Task: estimate the PET-OMat-S (machine-learned potential) result for Al₂S₈Zn₅ (I-4m2) (remark: without LO-TO splitting).
Answer: highest Γ-point phonon frequency 469 cm^-1

Task: estimate the HSE06 result for Fe₂Ga₃ (P-3m1) (remark: without LO-TO splitting).
Answer: highest Γ-point phonon frequency 272 cm^-1

Q: What does PBEsol give for CGe₃ (P-3m1) (remark: without LO-TO splitting)?
A: The highest Γ-point phonon frequency is 619 cm^-1.

Task: estimate the LDA result for Pb₂SeTe (Pmm2) (uniaxial strain ε = +0.8% along [010]) (remark: without LO-TO splitting).
Answer: highest Γ-point phonon frequency 94 cm^-1

Task: estimate the vdW-DF-cx result for NiSe2 (P-3m1) (-1.2% biaxial strain in the (0001) plane) (remark: without LO-TO splitting).
Answer: highest Γ-point phonon frequency 278 cm^-1

Q: What does WC give for CaGeN (P4/nmm) (remark: without LO-TO splitting)?
A: The highest Γ-point phonon frequency is 714 cm^-1.

Task: estimate the PET-MAD-S 1.6 (machine-learned potential) result for RbSbZn (P6₃/mmc) (remark: without LO-TO splitting).
Answer: highest Γ-point phonon frequency 203 cm^-1

Q: What does PBEsol give for GePb (Imm2) (remark: without LO-TO splitting)?
A: The highest Γ-point phonon frequency is 234 cm^-1.

Task: estimate the PBEsol result for TiNbNi (Fmmm) (remark: without LO-TO splitting).
Answer: highest Γ-point phonon frequency 320 cm^-1

Q: What does PBEsol give for Ag2In (Cmcm) (+0.75% biaxial strain in the (001) plane) (remark: doubtful: the k-mesh, or the interpolation on it, may be too coarse; without LO-TO splitting)?
A: The highest Γ-point phonon frequency is 167 cm^-1.

Q: What does MEAM (force field) give for Cu₃Pt₂ (R-3m) (ε_biax = +1.2% in the (0001) plane) (remark: without LO-TO splitting)?
A: The highest Γ-point phonon frequency is 195 cm^-1.

Task: estimate the MACE-MPA-0 (machine-learned potential) result for Pb₃S₂Se (I4/mmm) (remark: without LO-TO splitting).
Answer: highest Γ-point phonon frequency 187 cm^-1